Q: What does PBEsol+DMFT give for the B_N defect (site 2 of 3) in rhombohedral Ti3VCN3 (R3m) (1 out of 12)?
A: The largest long-lived d-shell local moment in the paramagnetic state is 0.372 μB and the largest instantaneous d-shell moment m_inst is 1.839 μB.

Task: estimate the HSE06 hybrid DFT result for the (11-20) facet of rhombohedral SrIrNiZn (R3m) (thickness t = 4.2 Å).
Answer: work function φ 3.82 eV